Simulation summary

compound, space group, case, functional, remark, result
the gas-phase dissociation MoMe(CO)3 → Mo(CO)3 + CH3, -, -, B2GP-PLYP-D3(BJ)//ωB97X-D3(BJ), not checked against measurements, bond dissociation energy at 0 K 1.53 eV
Ru at the Σ9 (221)[1-10] symmetric tilt grain boundary in fcc Cu, -, "substituting for Cu, 1.3 solute atoms per nm²", DFT-r2SCAN, the solute's site lies off the boundary plane, "shortest Ru-Cu distance 2.55 Å; Bader charge of the Ru solute -0.23 e; expansion normal to the boundary, relative to the clean one 0.03 Å"
O interstitial in amorphous InGaZnO₄ (cooling rate 3 K/ps), -, "local structure when q = 0: peroxide unit, one O bound to Ga/In at 1.98/2.13 Å, the other to Zn/In at 2.01/2.23 Å", DD-PBE0, "a learned potential made the glass; not checked against measurements, and a related check on crystals missed; a single hole may be bound too weakly; one site in one model", effective correlation energy U -0.25 eV
β-Si3N4, P63/m, "interstitial H, charge -1, Cs symmetry, local vibrational mode: the highest of 3", RPBE at r2SCAN's lattice, -, harmonic wavenumber 2026 cm-1
clean tungsten (110) surface, -, "reaction [C5H7O2]* + Mo(NMe2)4 → NMe2* + [C5H7O2]Mo(NMe2)3* (Mo(NMe2)4 = tetrakis(dimethylamido)molybdenum) at a full inhibitor layer of acetylacetone (enol) (bound by Hacac → C5H7O2* + ½ H2; 2.7 per nm²), less one molecule per cell,, surface cell area 1.48 nm², p = 10 Pa", transition-state theory on r2SCAN+rVV10, "not checked against measurements; from a constrained structure, not a true saddle; with estimated vibrations", "log10 of the net rate per site in s⁻¹, ignoring competing reactions (150 °C) -23.0; log10 of the net rate per site in s⁻¹, ignoring competing reactions (250 °C) -19.8; log10 of the net rate per site in s⁻¹, ignoring competing reactions (350 °C) -17.6"
adsorbed Si₂ on Ru(0001), -, -, optB88-vdW//rev-vdW-DF2, the same calculation in rev-vdW-DF2 missed its lab check; an adsorbate's atoms are at most weakly bonded to each other, formation energy (against SiH4(g) and H2(g)) -2.09 eV
Al–ligand bond cleavage on Al-terminated γ-TiAl(110) (Al(CH₃CH(CH₂)CH₃)2Cl* → Al(CH₃CH(CH₂)CH₃)Cl* + CH₃CH(CH₂)CH₃*), -, -, harmonic transition-state theory on rev-vdW-DF2, "this method missed its lab check on barriers; no saddle, as the path falls straight to the products", "log10 of the forward rate constant in s⁻¹ (200 °C) 13.0; log10 of the forward rate constant in s⁻¹ (300 °C) 13.1; log10 of the forward rate constant in s⁻¹ (400 °C) 13.1; log10 of the backward rate constant in s⁻¹ (300 °C, per site at unit coverages) 11.2; log10 of the reaction probability per collision from the gas (300 °C) 0.0"
B3 AlSb, -, "tellurium-for-antimony substitution, +1 charge state, excluding phonon scattering by free carriers", PBEsol (partly with r2SCAN force constants) + T-matrix and Boltzmann transport, the same calculation in r2SCAN missed its lab check on dopants that give free carriers; the defect's scattering is probably a little low, threshold defect concentration (lowering the lattice thermal conductivity at 300 K by 10%) 1.3e+20 cm⁻³
single gas-phase pair of neutral Ar and Hf atoms, -, minimum-energy electronic state among those found, scalar-relativistic r2SCAN, -, energy of the next electron configuration found above the lowest (1.3 Å apart) 0.61 eV; energy of the next electron configuration found above the lowest (1.4 Å apart) 0.36 eV; energy of the next electron configuration found above the lowest (1.5 Å apart) 0.16 eV; energy of the next electron configuration found above the lowest (1.8 Å apart) 0.04 eV; energy of the next electron configuration found above the lowest (2 Å apart) 0.04 eV; energy of the next electron configuration found above the lowest (2.2 Å apart) 0.04 eV
the aqueous cleavage of the Si-Cl bond of SiCl2(OH)-Cl by HF, -, "3 further explicit waters, etchant at 1 mol/L, associative path", r2SCAN-D4/SMD//B3LYP-D4, this method missed its lab check; the change with temperature is unreliable, "log10 of the Eyring rate per bond in s⁻¹ (80 °C, 1 mol/L of etchant) 5.3"
gas-phase reaction Ru(MeCp)(dmpd) + H2 → Ru(dmpd)H + MeCpH, -, "dmpd: 2,4-dimethylpentadienyl", transition-state theory on CCSD(T)//PBE0-D3(BJ), not checked against measurements; the saddle lies below the separated products; oxidative addition wasn't searched, log10 of the rate per molecule in s⁻¹ under 100 Pa of the co-reactant (200 °C) -23.6; log10 of the rate per molecule in s⁻¹ under 100 Pa of the co-reactant (300 °C) -17.7; log10 of the rate per molecule in s⁻¹ under 100 Pa of the co-reactant (400 °C) -13.5
monoclinic YAl₃N₄, "Cm, monoclinic", "hafnium-for-aluminum substitution, chemically ordered alloy, 2a site, 4 N neighbors, mean bond length 1.95 Å, elemental reservoirs", DFT-HSE06, a hybrid suits this metal reservoir poorly; not checked against measurements, formation energy with Fermi level in mid gap -1.17 eV; most stable charge with Fermi level in mid gap 1 e; formation energy with Fermi level at valence band top (charge +1) -3.04 eV; formation energy with Fermi level at valence band top (charge 0) 0.62 eV
isolated slab with 5 metal-atom layers built from bulk P42/nmc ZrO₂ in the (101) orientation, -, "hkl in the 3.6 × 3.6 × 5.2 Å cell setting, NH-for-O substitution at 4 per 45 Å² on each face", r2SCAN+rVV10, not checked against measurements, "surface energy (mean of both faces, relative to the crystal and free NH3 and H2O at 0 K) 3.08 J/m²; energy relative to the bulk monoclinic (P21/c) phase and free NH3 and H2O at 0 K 935.3 meV per cation; energy of the crystal that it was cut from relative to the bulk monoclinic (P21/c) phase 60.9 meV per cation; energy change from the bare film (per O replaced by NH, taking up NH3 and giving off H2O, negative if favorable) 1.149 eV"
amorphous In-Ga-Zn oxide (In:Ga:Zn = 5:1:3), -, "O atom (bonded to 2 In and 1 Ga; 2.48 Å from the defect) at interstitial H (charge -1; as H on metal; nearest metals In at 2.0 Å, In at 2.0 Å, Zn at 2.4 Å, Zn at 2.8 Å and In at 3.6 Å)", DFT-r2SCAN, such values missed their lab check; a learned potential made the glass; usually not the lowest form at this charge, quadrupole coupling C_Q of ¹⁷O 3.74 MHz; field-gradient asymmetry η 0.43
amorphous SiO2 with 4.1 OH per nm², -, "reaction [C4H10O2Si]H* + HfCl4 → [C4H10O2Si]HfCl3* + HCl at a full inhibitor layer of butyltrihydroxysilane (bound by Si(nBu)(OH)3 + H* → SiC4H11O2* + H2O; 2.8 per nm²), 1.45 nm² cell, gas at 10 Pa", transition-state theory on optB88-vdW//r2SCAN+rVV10, not checked against measurements; one patch of a glass that a learned potential made; the slab has a lower form; with estimated vibrations, "log10 of the net rate per site in s⁻¹, ignoring competing reactions (150 °C) 4.0; log10 of the net rate per site in s⁻¹, ignoring competing reactions (250 °C) 4.1; log10 of the net rate per site in s⁻¹, ignoring competing reactions (350 °C) 4.1"
cubic Si, "Fd-3m, cubic", "Fe interstitial at the Lomer dislocation, Burgers vector 1/2⟨110⟩, line along ⟨110⟩, glide plane (001), core structure: 5/7 ring, one defect per 15.4 Å of line", HSE06 on r2SCAN geometries, the same calculation in r2SCAN missed its lab check; the crystal between the cell's cores is strongly sheared, "binding energy to the dislocation (positive if they attract, Fermi level 0.23 eV above the valence band) 0.20 eV; binding energy to the dislocation (positive if they attract, Fermi level 0.93 eV above the valence band) 0.16 eV"
beta-MoSi₂, -, phosphorus interstitial, DFT-r2SCAN, "may be far off, from a poor partition", Bader charge of the P atom (defect charge -1) -1.80 e
orthorhombic Pca2₁ Hf₀.₅Zr₀.₅O₂, -, "(001) film, in-plane biaxial strain 0%, a single quasi-random Hf₁₆Zr₁₆O₆₄ configuration", DFT-r2SCAN, not checked against measurements, mean static permittivity (at fixed strain) 23.6; static permittivity normal to the film (at fixed strain) 24.6; mean optical permittivity 4.88; static permittivity along the long axis a (at fixed strain) 20.5; static permittivity along b (at fixed strain) 25.8; static permittivity along the polar axis c (at fixed strain) 24.6
free-standing (111) slab of polar orthorhombic (Pca21) HfO₂ with 8 cation layers, -, "c as the polar axis, uptake of 4 H₂O per surface plus transfer of 1 H⁺ from the positive to the negative surface, cell area 45 Å²", r2SCAN+rVV10, not checked against measurements; some molecules are loosely bound and turn easily; sensitive to the arrangement of H, "vacuum level at the polarization's positive face minus that at its negative face 1.19 eV; change in ionisation energy from the bare film (from the bulk band edge, mean of both faces) -1.68 eV"
Si substituting for Ir at the metastable form of the coincidence interface of IrAl(110) with O-terminated α-quartz SiO2(0001), -, "one solute atom per 1.27 nm², with SiO₂ strained 1.4% and -0.6% to fit a 10:6 surface-cell match at 0° rotation", DFT-r2SCAN, "not checked against measurements; an idealized interface, with no sites tried inside the SiO2; the partner has distorted; the clean interface may be only metastable; the host has moments that may be an artifact", segregation energy from a substitutional site in bulk IrAl (negative if bound) (most stable site) -6.20 eV
hydrogen adatom on a clean rhodium (111) surface, -, 1.01/nm² coverage, RPBE, -, shortest bond from adsorbate H to surface Rh 1.85 Å
cubic Ge, "Fd-3m, cubic", "interstitial Ar atom at a coherent twin interface on the (111) plane, net charge 0 e", r2SCAN (VASP), not checked against measurements, "segregation energy (on the lowest site in the fault, negative if bound) -1.453 eV"
gaseous Sc(OMe)2, -, name: dimethoxoscandium, ωB97M-V without VV10//ωB97X-D3(BJ), not checked against measurements, mean static electronic polarizability 18.5 Å³
cubic Y₂O₃, "Ia-3, cubic", "cerium-for-yttrium substitution, 8a site, 6-fold coordinated by O, average neighbour distance 2.28 Å, with elemental reservoirs", rev-vdW-DF2 with HSE06 band edges, not checked against measurements, formation energy with Fermi level in mid gap 0.21 eV; most stable charge with Fermi level in mid gap 1 e